Simulation summary

reaction Ru(Me-amd)2(CO)2* → Ru(Me-amd)(CO)2* + Me-amd* on Ru(0001), Me-amd: N,N'-dimethylacetamidinate
functional: optB88-vdW//rev-vdW-DF2
remark: this method puts whole depositions too far uphill
surface reaction energy ΔE, each adsorbate in its own cell: -1.69 eV